First-principles data

Compound	Space group	Functional	Formation energy per atom [eV atom⁻¹]
Cs₃TaSnSb₄	P2₁	r²SCAN	-0.34
Th₂Ir₃Si₅	Ibam	PBE	-1.00
Ni₃AlC	Pm-3m	r²SCAN	-0.18
Cs₂BaBr₄	I-42d	r²SCAN	-2.23
W₄OsC₃	R-3m	r²SCAN	-0.05
Li₄CaMgO₄	P-3m1	r²SCAN	-2.38
ReMn₂	P6₃/mmc	PBE	-0.12
Mn₅FeGe₂	P-4m2	r²SCAN+rVV10	-0.15